Computed values

tetragonal HfO6PbTi2 [P4/mmm, No. 123] by r2SCAN+rVV10 (remark: doubtful: it includes the strain energy of another functional's geometry) -> E_f -2.58 eV per atom
tetragonal C5Ge3W2 [I-4m2, No. 119] by PET-MAD-S 1.6 (machine-learned potential) -> E_f 0.52 eV per atom